Computed values

Formula, Symmetry, Method, Formation energy [eV atom⁻¹]
CaLa3Ga4, Pmmn, PBEsol, -0.56